First-principles data

Mg3Cu8In in Cm, neutral Mg vacancy (next to 12 Cu, 1 In and 3 Mg), 36-atom cell, from the pure elements by HSE06 (remark: doubtful: it includes the strain energy of another functional's geometry) → energy of formation 1.45 eV